DFT results

- amorphous InGaZnO4 of low density (4.75 g/cm³), Zn atom (neighbours O at 1.90, 1.91 and 1.97 Å; H at 1.78 Å; nearest metal Zn at 2.78 Å; 1.78 Å from the defect) at an O vacancy holding one H (charge +1; as H on metal; the missing O was bonded to 1 In and 3 Zn; nearest metals Zn at 1.9 Å, In at 1.9 Å, Zn at 2.0 Å, Zn at 3.1 Å and Zn at 3.2 Å): DFT (r2SCAN) (remark: not checked against measurements; a learned potential made the glass; without the cell's charged background, about 0.2 eV higher per unit of positive charge; with the core hole its sign may differ) initial-state Zn 1s core-level shift (CLS) from the mean Zn binding energy in the defect-free film 0.34 eV, change in the atom's initial-state Zn 1s binding energy on introducing the defect 0.75 eV